TaN (P-62m), P trapped at a vacancy of N, P next to 5 Ta and 2 N by DFT-r2SCAN => d_min(P-Ta) 2.24 angstrom, d_min(P-N) 2.82 angstrom, P–vacancy distance (vacancy on the nearest ideal N site) 0.12 angstrom